* pristine (110) facet of InP, reaction PH2C(CH3)3(g) → PHC(CH3)3* + H* (dissociative adsorption; PHC(CH3)3 goes to the In atom and H to the P atom) at two top atoms that face each other across a trough (bare In and bare P), slab area 1.47 nm² per cell: r2SCAN+rVV10 newly formed P–In bond distance in the final state 2.55 Å, newly formed H–P bond distance in the final state 1.42 Å